Within B2GP-PLYP-D3(BJ)//ωB97X-D3(BJ), the removal of one hydrogen atom from an isolated VH2 molecule to leave VH (remark: not checked against measurements) is found to have a bond dissociation energy at 0 K of 2.43 eV.

A Zn atom (neighbours O at 1.91, 1.96, 1.96 and 2.15 Å; nearest metal Zn at 2.87 Å; 2.56 Å from the defect) at interstitial H (charge +1; as a hydroxyl; nearest metals Zn at 2.5 Å, Zn at 2.5 Å, Zn at 2.6 Å, Zn at 2.7 Å and Ga at 3.2 Å) in amorphous In-Ga-Zn oxide (In:Ga:Zn = 1:1:4) was studied in r2SCAN (remark: not checked against measurements; a learned potential made the glass; without the cell's charged background, about 0.2 eV higher per unit of positive charge; with the core hole its sign may differ), where its Zn 1s BE shift (initial state only) vs. mean Zn BE of the defect-free film equals 0.27 eV and its initial-state ΔBE(Zn 1s) vs. the same atom without the defect equals 0.55 eV.

gaseous SnMe3(O2CH) (name: (formato)trimethyltin) was studied in binary-encounter-Bethe (BEB) theory on Hartree-Fock orbitals with an ωB97M-V threshold (remark: not checked against measurements), where its Maxwellian electron-impact ionization rate coefficient at Te = 2 eV equals 2.6e-16 m³/s, its Maxwellian electron-impact ionization rate coefficient at Te = 3 eV equals 2.5e-15 m³/s, its Maxwellian electron-impact ionization rate coefficient at Te = 5 eV equals 1.8e-14 m³/s and its Maxwellian electron-impact ionization rate coefficient at Te = 10 eV equals 1e-13 m³/s.

the gas-phase reaction GeH(NMe2)3 → GeH(NMe2)2 + NMe2 was studied in ωB97M-V//PBE0-D3(BJ) (remark: not checked against measurements), where its enthalpy of bond dissociation at 298 K equals 305.2 kJ mol⁻¹, its G(products) − G(reactants) at 298 K and 1 bar equals 244 kJ mol⁻¹, its G(products) − G(reactants) at 500 K and 1 bar equals 201 kJ mol⁻¹ and its G(products) − G(reactants) at 700 K and 1 bar equals 159 kJ mol⁻¹.

Within LAK on r2SCAN geometries, an O atom (bonded to 2 In and 1 Zn; 2.87 Å from the defect) at interstitial H (charge -1; as H on metal; nearest metals In at 1.8 Å, In at 2.1 Å, Zn at 2.9 Å, In at 3.4 Å and In at 3.5 Å) in low-density a-InGaZnO4 (ρ = 5.53 g/cm³) (remark: such values missed their lab check; a learned potential made the glass; usually not the lowest form at this charge) is found to have a nuclear quadrupole coupling constant C_Q of ¹⁷O of 5.09 MHz.

a 3-atom Au cluster on Mo(110) (lowest heaped or upright form) was studied in r2SCAN+rVV10, where its r_min(Au-Au) within the cluster equals 2.63 angstrom, its shortest distance to a surface Mo atom equals 2.68 angstrom, its Q_Bader of the cluster equals -1.23 e, its cluster net spin magnetic moment from Hirshfeld analysis equals 0.0 Bohr magnetons and its adhesion energy of the cluster to the support, without cluster relaxation energy (positive = attractive) equals 7.41 eV.

Within r2SCAN on r2SCAN+rVV10 geometries, an F atom (in F5Mo; bonded to Mo, and to Al of the surface; one of 4 alike) of the adsorbed product of the step MoF6 → MoF5* + F* on clean Al(111) surface (coverage = 0.91/nm2) (remark: the product may have lower forms) is found to have a ground-state q_Bader(F) of -0.84 e, a QTAIM charge of F in the presence of the core hole, including the hole's charge of -0.10 e, an extra electrons in the adsorbate's Bader volumes with the core hole relative to the ground state (overestimate of charge transfer) of 0.59 and a full span of initial-state F 1s XPS shifts within the set of like atoms (highest − lowest) of 0.15 eV.

Within r2SCAN-D4/SMD//B3LYP-D4, the aqueous cleavage of the Si-H bond of Si(SiH3)(NH2)(OH)-H (a cluster model of silicon with nitrogen) by HF (3 further explicit waters, etchant at 1 mol/L, an alternative to the lowest path found, associative path) (remark: this method missed its lab check) is found to have a ΔG‡(25 °C, largest rise from reactants or any earlier minimum) of 91.5 kJ mol⁻¹.

A titanium interstitial in monoclinic HfO2 (overall spin moment 0 μB when the defect charge is +2, 1 μB when it is +1) was studied in HISS (remark: the spin is unsure; a lower electronic state was found; the host also self-traps holes; such values missed their lab check), where its photoluminescence linewidth at 0 K for recombination of a valence-band hole with the defect in charge state +1 equals 0.51 eV.

gaseous SiClI (name: chloroiodosilylene) was studied in ωB97M-V//ωB97X-D3(BJ) (remark: not checked against measurements), where its vertical first electron affinity equals 1.13 eV, its adiabatic electron affinity (EA_a) equals 1.43 eV and its VDE (anion) equals 1.57 eV.

H2Se adsorbed on H-terminated Si(111), with one H on each top Si atom (0.87 intact molecules per nm²) was studied in RPBE-D3//r2SCAN+rVV10 (remark: not checked against measurements), where its E_ads (negative for stable adsorption) equals -0.15 eV.

a free pair of neutral strontium and iodine atoms (lowest-lying state found, rV(r)/(Z_1Z_2) in atomic units) was studied in scalar-relativistic r2SCAN (remark: not checked against measurements), where its screening function χ at an internuclear separation of 0.35 Å equals 0.0964, its screening function χ at an internuclear separation of 0.4 Å equals 0.0758, its screening function χ at an internuclear separation of 0.45 Å equals 0.0607, its screening function χ at an internuclear separation of 0.5 Å equals 0.0499, its screening function χ at an internuclear separation of 0.6 Å equals 0.0350 and its screening function χ at an internuclear separation of 0.7 Å equals 0.0244.

A tungsten interstitial in aluminum antimonide AlSb was studied in HSE06 (remark: a lower state may be missing; this method missed its lab check), where its lowest thermodynamically stable charge state equals 0.00 e.

Within r2SCAN + a Boltzmann size-effect model, breithauptite (NiSb) (single-crystalline, (10-11) top surface, I ∥ [-12-10], specularity parameter p = 0 at all surfaces) (remark: not checked against measurements; its bulk resistivity comes from a calculation that missed its lab check) is found to have a square-wire resistivity at 295 K and 5 nm linewidth of 31.0 μΩ cm, a square-wire resistivity at 295 K and 10 nm linewidth of 19.1 μΩ cm and a square-wire resistivity at 295 K and 20 nm linewidth of 13.2 μΩ cm.

tetragonal (P42/nmc) ZrO2:Al with Al at a cation-site fraction of 6.25% and compensating V_O at an O-site fraction of 1.56% (on a (111) polar-phase template at +3% epitaxial strain, in its own energetically favored orientation, one Zr30Al2O63 quasirandom configuration) was studied in r2SCAN+rVV10 (remark: the tetragonal cell is distorted, and is tetragonal only on average), where its volume per cation equals 34.27 Å³ and its mean of the two in-plane normal stresses (positive in tension) equals 3.9 GPa.

Within transition-state theory on ωB97M-V//r2SCAN+rVV10, the reaction N-H* + N-HfCl3* → (N)2HfCl2* + HCl (later ligand exchange; following N-H* + HfCl4 → N-HfCl3* + HCl; the grafted Hf is bonded to one N and three NH2 of the surface) on β-Si3N4(0001) with 6.0 surface NH2 and 6.0 surface NH species per square nanometre (periodic surface cell, 1.50 nm²) (remark: r2SCAN+rVV10 missed its lab check on barriers; the products lie above the transition state) is found to have a log10 of the rate coefficient for crossing the barrier, in s⁻¹, at 100 °C of -1.3, a log10 of the rate coefficient for crossing the barrier, in s⁻¹, at 200 °C of 2.0, a log10 of the rate coefficient for crossing the barrier, in s⁻¹, at 300 °C of 4.1 and a log10 of the rate coefficient for crossing the barrier, in s⁻¹, at 400 °C of 5.6.

gaseous IrO2I2 (name: diiododioxoiridium) was studied in ωB97M-V without VV10//ωB97X-D3(BJ), where its dipole moment equals 1.79 D.

an Si2=N• dangling bond near the Si3N4/polar GaN interfaces (1.8 Å into the amorphous Si3N4 from interface 2, the N face, (000-1), of GaN against Si3N4, total charge 0, reaction: N-H → bare N + H on a nearby anion) was studied in r2SCAN + harmonic transition-state theory (remark: one path at one site in one model; only H's modes are counted; no tunnelling; not checked against measurements), where its KIE (kH/kD) of the forward reaction at 125 °C equals 3.8, its KIE (kH/kD) of the forward reaction at 400 °C equals 2.4, its kinetic isotope effect on the reverse rate constant, kH/kD, at 125 °C equals 4.0 and its kinetic isotope effect on the reverse rate constant, kH/kD, at 400 °C equals 2.4.

Within r2SCAN, S substituting for Si at the (112)[1-10] symmetric tilt grain boundary in C11b MoSi2 (2.44 solute atoms per nm²) is found to have a nearest-neighbor S-Si distance (shortest) of 2.13 angstrom, a nearest-neighbor S-Mo distance (shortest) of 2.43 angstrom, a S solute Bader net charge of -1.28 e and an expansion normal to the boundary relative to the clean boundary of -0.03 angstrom.

Within HSE06, interstitial hydrogen near the interface between amorphous HfO2 and the underlying amorphous In3GaZn2O8 (amorphous HfO2 layer, 0.6 Å away from interface 1, bonded to 1 oxygen when the charge is +1, and to 2 hafnium and 1 zinc when it is -1) (remark: one site in one model; this method missed its lab check) is found to have an effective U for charge state 0 of -3.48 eV.

Within harmonic transition-state theory on rev-vdW-DF2, dissociation of adsorbed C2H5 into C2H4* and H* on Si-terminated C54 TiSi2(111) (remark: this method missed its lab check on barriers) is found to have a 200 °C forward rate constant, log10(k/s⁻¹) of -0.8, a 300 °C forward rate constant, log10(k/s⁻¹) of 1.4, a 400 °C forward rate constant, log10(k/s⁻¹) of 3.0 and a common logarithm of the rate constant of the back reaction in s⁻¹ per site, at 300 °C and unit coverages of 4.5.

The reaction MoF6 → MoF5* + F* at a full inhibitor layer of ethanol (bound by EtOH + OH* → C2H5O* + H2O; 5.4 per nm²) on amorphous Al2O3 with 7.2 OH/nm² (simulation cell cross-section 1.11 nm²) was studied in optB88-vdW//r2SCAN+rVV10 (remark: not checked against measurements; one patch of a glass that a learned potential made; the slab has a lower form), where its ΔETS (vs. separated reactants) equals 0.25 eV, its ΔE‡ (from the adsorbed state) equals 0.86 eV, its ΔE‡ shift of the TS level by the inhibitor (inhibited − uninhibited, best site on each) equals 1.88 eV and its reaction energy before product desorption, relative to the separated reactants equals -0.16 eV.

Within r2SCAN+rVV10, the reaction H(g) + Cl* → HCl(g) (abstraction by a radical) at a surface Si atom on 4H-SiC(11-20) with all other sites capped by H (H on an adjacent C, 1.07 nm² surface cell) is found to have a QTAIM (Bader) charge of the reacting Si atom at the transition state of 2.57 e, a QTAIM (Bader) charge of the reacting Cl atom at the transition state of -0.53 e and a QTAIM (Bader) charge of the reacting H atom at the transition state of 0.08 e.

the gas-phase dissociative ionization e⁻ + AlMe3(py) → AlMe2(py)⁺ + CH3 + 2 e⁻ (py: pyridine) was studied in PBE0-D3(BJ)//ωB97X-D3(BJ) (remark: not checked against measurements), where its reaction threshold energy from thermochemistry at 0 K equals 7.96 eV.